First-principles data

r²SCAN gives Li2ClBr in P3m1 (+2% biaxial strain in the (0001) plane) an energy relative to the unstrained structure of 2.021 meV per atom and a mean in-plane stress σ$_{∥}$ (positive = tensile) of 0.688 GPa.

LDA gives B20 MnSi in P2$_{1}$3 (-1% equibiaxial strain in (001)) a density of states N(E) averaged over approximately E$_{F}$ ± 0.2 eV of 0.895 states/eV per atom, a spin polarization around the Fermi energy of -16.84 % and a maximum local spin moment of 0.748 μB. As measured, unstrained MnSi (B20, P213) has an ordered moment of 0.4 μB (for Mn, approximate, helical ordered state).

GW (G₀W₀@PBE) predicts that A-type Y$_{2}$O$_{3}$ in P$\bar{3}$m1 has a computed E$_{g}$ of 5.78 eV. Experimentally, Y2O3 (cubic, Ia-3) has a band gap of 5.6 eV.

GGA-PBEsol gives BaCa$_{2}$Sb$_{2}$ in Cmc2$_{1}$ a unit-cell edge length a of 5.037 Å, a b-axis length of 19.31 Å, a length of lattice vector c of 7.214 Å, a mass per unit volume of 4.365 g cm⁻³ and an average distance from each atom to its closest neighbor of 3.186 Å.

r²SCAN gives TiTaCSi in R3m a mass per unit volume of 8.250 g cm⁻³, an average distance from each atom to its closest neighbor of 2.286 Å, a unit-cell edge length a of 3.070 Å, a length of lattice vector c of 19.89 Å and a mean distance between the tantalum site and the 3 closest atoms of 2.179 Å.

r²SCAN gives Al6N5As in Cm a heat of formation of -1.27 eV/atom.

r²SCAN predicts that ferroelectric LiTaO$_{3}$ (under uniaxial strain of -1.5% in the [11$\bar{2}$0] direction) has a direction-averaged hole mass m$_{h}$ (harmonic mean) of 1.867 m0, an energy relative to the unstrained structure of 1.575 meV per atom and an axial stress under uniaxial loading (tensile positive) of -3.196 GPa.

GGA-PBEsol gives ScGaN$_{2}$ in Fd$\bar{3}$m an E − E(P4/mmm ordering) of -53.16 meV per atom.

GGA-PBEsol gives TiCr$_{2}$Ge$_{6}$ in C222 (biaxially strained by -4.5% in the (001) plane, cell otherwise fixed) a net spin moment of 0.21 μB/atom.

GGA-PBEsol predicts that MgHg$_{2}$Te$_{3}$ in P3m1 has an atomic volume of 34.2 Å³/atom.

GGA-PBEsol predicts that HfTiS$_{4}$ in P2$_{1}$/m has a computed E$_{g}$ of 0.49 eV.

r²SCAN predicts that MgZn$_{3}$O$_{4}$ in Pm (biaxially strained by +1.5% in the (010) plane, cell otherwise fixed) has a conduction-band effective mass of 0.24 m0.

GGA-PBE predicts that Mg$_{2}$PBr in P3m1 (biaxially strained by -3.6% in the (0001) plane, cell otherwise fixed) has a computed minimum direct band gap of 1.674 eV.

GGA-PBE predicts that CdZnTe$_{2}$ in R3m (at p = 1 GPa) has a lowest zone-centre optic mode frequency (negative when imaginary) of 31.88 cm-1.

r²SCAN gives NbV2MoS6 in R3 (+1.5% biaxial strain in the (0001) plane) (remark: doubtful: it relaxed to a cell whose proportions differ from the given one's by over 8%) a net spin moment of 0.46 μB/atom.

GGA-PBEsol gives LiOH in R3m a computed E$_{g}$ of 4.73 eV.

PET-MAD-S 1.6 (machine-learned potential) gives SrPbTi2O6 in P4/mmm (+0.75% biaxial strain in the (001) plane) a lowest zone-centre optic mode frequency (negative when imaginary) of -170.0 cm-1.

HSE06@PBE gives AlGa$_{3}$N$_{4}$ in P3m1 (under uniaxial strain of -0.75% in the [11$\bar{2}$0] direction) a computed E$_{g}$ of 3.64 eV. In experiments on Al0.25Ga0.75N (alloy), the optical gap is 4.2 eV (film, nanostructure, 10 K, approximate absorption edge, waveguide layer in GaN quantum dot heterostructure, photoluminescence excitation).

GGA-PBEsol predicts that Ta2N in P-31m has an atomic volume of 13.1 Å³/atom.

PET-MAD-S 1.6 (machine-learned potential) predicts that rock-salt SiC (remark: doubtful: it includes the strain energy of another functional's geometry) has an E − E(R$\bar{3}$m) of -63.89 meV per atom.

GGA-PBEsol gives Ag$_{11}$CuSn$_{4}$ in Fmm2 (biaxially strained by +3% in the (010) plane, cell otherwise fixed) a density of states N(E) averaged over approximately E$_{F}$ ± 0.4 eV of 0.265 states/eV per atom.

MS2 gives NbW$_{2}$TiSe$_{8}$ in Pmm2 (remark: doubtful: it includes the strain energy of another functional's geometry) a heat of formation of -0.73 eV/atom.

GGA-PBE predicts that LiCu in Pm$\bar{3}$m has a density of states N(E) averaged over approximately E$_{F}$ ± 0.2 eV of 0.305 states/eV per atom and an average band velocity magnitude at E$_{F}$ of 8.106 10⁵ m/s.

GGA-PBE predicts that NiHg in Pm$\bar{3}$m has a density of states N(E) averaged over approximately E$_{F}$ ± 0.2 eV of 0.653 states/eV per atom and an average band velocity magnitude at E$_{F}$ of 4.957 10⁵ m/s.

SevenNet-l3i5 (machine-learned potential) predicts that Pd$_{3}$PtGe$_{2}$V$_{2}$ in Pm has an atomic volume of 15.0 Å³/atom.

PET-OMAD-S (machine-learned potential) gives Nb$_{2}$CSi in Pmmn (at p = 8 GPa) an atomic volume of 13.3 Å³/atom.

Stillinger-Weber (force field) gives Cd3SSeTe in P3m1 (+3% biaxial strain parallel to (0001)) a lowest zone-centre optic mode frequency (negative when imaginary) of 53.75 cm-1.

r²SCAN gives SrC$_{2}$N$_{2}$Se$_{2}$ in C2/c an average first-shell bond length around the Se site of 1.777 Å.

HSE predicts that a two-dimensional crystal of NiO (with the lattice vectors of CuO) has a computed E$_{g}$ of 0.00 eV.

PW91 gives a two-dimensional crystal of CdI$_{2}$ (-2% in-plane biaxial strain) a direction-averaged hole mass m$_{h}$ (harmonic mean) of 0.695 m0, an energy relative to the unstrained structure of 4.997 meV per atom and an avg. in-plane σ$_{2D}$ (tension > 0) of -0.735 N/m.

LDA predicts that MgHfP2 in R-3m has a computed E$_{g}$ of 0.00 eV.

GLLB-SC gives SnZrSe$_{4}$ in I$\bar{4}$ a conduction-band effective mass of 0.62 m0.